Simulation summary

[harmonic transition-state theory on rev-vdW-DF2] MoOCl3(a) → MoCl3(a) + O(a) on the Si-terminated (112) face of the tetragonal polymorph of MoSi2 (remark: this method missed its lab check on barriers; the saddle has no imaginary mode on a rigid slab; it probably has a faster way to split): log10 k_fwd (s⁻¹) at 200 °C = 7.4, log10 k_fwd (s⁻¹) at 300 °C = 8.4, log10 k_fwd (s⁻¹) at 400 °C = 9.0, log10 of the backward rate constant in site⁻¹ s⁻¹ at 300 °C and unit coverages = -1.4, log10 of the reaction probability per gas-surface collision at 300 °C = 0.0
[HSE06 on r²SCAN geometries] amorphous indium-gallium oxide (1:1 In:Ga), Ga atom (bonded to 4 O; 3.92 Å from the defect) at interstitial H (charge +1; as a hydroxyl; nearest metals In at 2.7 Å, Ga at 2.7 Å, In at 2.7 Å, Ga at 2.8 Å and In at 2.9 Å) (remark: such values missed their lab check; a learned potential made the glass; includes a lasting rearrangement of the glass): C_Q(⁷¹Ga) = 8.9 MHz
[HSE06] B substituting for Si together with added H near the amorphous SiO2/amorphous InGaZnO4 interface (structural model 2), 3.0 Å from interface 1 on the amorphous SiO2 side (remark: one site in one model; shallow levels aren't counted): stable charge state q for any EF in the a-InGaZnO4 gap = 0.00 e
[r2SCAN] amorphous gallium-zinc oxide (2:1 Ga:Zn), O atom (bonded to 3 Ga; 3.19 Å from the defect) at interstitial H (charge -1; as a hydroxyl; nearest metals Ga at 2.5 Å, Ga at 2.5 Å, Zn at 2.9 Å, Ga at 3.0 Å and Ga at 3.2 Å) (remark: such values missed their lab check; a learned potential made the glass; metals trap two of the electrons, and in HSE06 such forms are almost never as stable as charge +1; includes a lasting rearrangement of the glass): oxygen-17 quadrupolar coupling C_Q = 5.26 MHz, quadrupolar asymmetry parameter ηQ = 0.36
[ωB97M-V//ωB97X-D3(BJ)] gaseous MoO2(NEtMe), name: (ethylmethylamido)dioxomolybdenum: proportion of Mo 4d character in the extra electron's orbital in the optimised anion structure = 63 %, proportion of Mo 5s character in the extra electron's orbital in the optimised anion structure = 26 %, proportion of O 2p character in the extra electron's orbital in the optimised anion structure = 8 %, rms radius of the added electron's orbital at the anion equilibrium geometry = 1.6 angstrom
[r²SCAN+rVV10] amorphous SiO2 with 4.1 OH/nm², reaction O-H* + RuO4 → O-RuO3(OH)*, 1.45 nm² surface unit cell (remark: one patch of a glass that a learned potential made; the slab has a lower form): d(H–O) of the new bond in the product = 0.97 angstrom, d(Ru–O) of the new bond in the product = 2.06 angstrom
[r2SCAN] Al3Zr (Pm-3m), interstitial Zr: defect relaxation volume (216-site supercell) = 34.3 Å³, distance from the point-defect atom to the closest aluminum atom = 2.61 angstrom
[r2SCAN] Ba dissolved interstitially in amorphous silicon nitride SiN:H with 20% H, charge state q = +2, lowest-energy site per supercell, averaged over supercells (remark: the glass is a bond-switching model; the guest binds to a flaw of the glass in some cells): atoms-in-molecules (AIM) charge on Ba = 1.58 e, M_tot = 0 Bohr magnetons
[transition-state theory on r²SCAN+rVV10] a single W adatom on one layer of pseudomorphic Pd on W(110) (remark: not checked against measurements; the added element's arrangement is assumed): hopping rate per path in the easiest direction at 25 °C = 3.8 s⁻¹, hopping rate per path in the easiest direction at 100 °C = 1000 s⁻¹, hopping rate per path in the easiest direction at 250 °C = 640000 s⁻¹, hopping rate per path in the easiest direction at 400 °C = 2.2e+07 s⁻¹
[one-shot HSE06 on r²SCAN+rVV10 orbitals and geometries] a free-standing (101) film of 8 cation layers cut from polar orthorhombic (Pca21) HfO2, polar axis c, with 1 × (F⁻ added on the positive face and H⁺ added on the negative face) per 36 Å² cell (remark: not checked against measurements): surface energy σ (mean of both faces, relative to the crystal and free HF at 0 K) = 1.15 J m-2, energy above the monoclinic bulk (space group P21/c), with HF referenced to the free molecule at 0 K = 397.7 meV per cation, total energy of the corresponding bulk phase relative to the bulk m-phase (P21/c) = 71.9 meV per cation, E(products) − E(reactants) per pair of charges put on the faces when the bare slab takes up HF = -3.561 eV
[one-shot HSE06 on r²SCAN+rVV10 orbitals and geometries] free-standing Hf0.5Zr0.5O2 slab (parent phase: antipolar orthorhombic Pbca, orientation: (100), cation layers: 6), indices defined for lattice constants 10.0, 5.2, 5.1 Å, hafnium and zirconium occupying alternate planes, double-sided adsorption with 4 H2O per side in a 27 Å² cell (remark: not checked against measurements; some molecules are loosely bound and turn easily; sensitive to the arrangement of H; the k-mesh can miss a band edge): E_vac − E_VBM averaged over both surfaces = 8.68 eV, mean of the top- and bottom-surface EAs = 2.87 eV, theoretical bandgap (counting any surface states) = 5.81 eV
[vdW-DF2] Hf(NEtMe)4 adsorbed on Ru(0001), with a full layer of H in fcc hollows, coverage 0.63 per nm², reacted: HfC12H33N4 (with H from the surface, unbound) (remark: not checked against measurements; other products may be lower): reactive adsorption energy from the gas (negative if exothermic) = -1.29 eV
[ωB97M-V//ωB97X-D3(BJ)] gaseous CF3CO2 (remark: not checked against measurements): IE_ad (cation made up of loosely associated fragments) = 7.42 eV
[RPBE on rescaled rev-vdW-DF2 geometries] nickel incorporated at one Si lattice site 3.1 Å beneath the PtSi(011) surface (Si-terminated), b < a < c setting, Ni relaxes off-site (remark: the same calculation in rev-vdW-DF2 missed its lab check on pure metals): substitution energy relative to bulk Si and ferromagnetic bulk Ni = 0.94 eV, segregation energy ΔE_seg referenced to a like site 5.1 Å beneath the surface (negative values favour this site) = 0.03 eV
[r²SCAN+rVV10] oxygen-deficient wurtzite Zn0.67Mg0.33O (4.17% of O sites vacant, no charge compensation), fully relaxed, single Zn32Mg16O46 SQS, single domain: clamped-ion piezoelectric coefficient e33 = -0.48 C m⁻², internal-strain part of the piezoelectric stress constant e33 = 1.91 C m⁻², clamped-ion elastic modulus C33 = 289 GPa
[LAK ΔSCF on r²SCAN geometries] amorphous mixed oxide of indium, gallium and zinc in the atomic proportions 1:1:4, In atom (neighbours O at 2.02, 2.12, 2.14, 2.17 and 2.26 Å; nearest metal Zn at 3.02 Å), defect-free, melt-quenched sample 2 (remark: not checked against measurements; a learned potential made the glass): In 3d core-level binding energy shift relative to the In average in the defect-free film = -0.22 eV